Calculated properties

Compound  Symmetry  System  Method  Result
anatase hafnium dioxide  I4_1/amd  ε_biax = -0.5% in the (001) plane  DFT-PBEsol  strain perpendicular to the (001) plane 0.647 %
Cd2Hg3ZnTe6  P3m1  P3m1-ordered, unlike-pair fraction 40%  DFT (r2SCAN)  relative energy vs. the P3m1 ordering with 20% heteroatomic pairs 0.952 meV per atom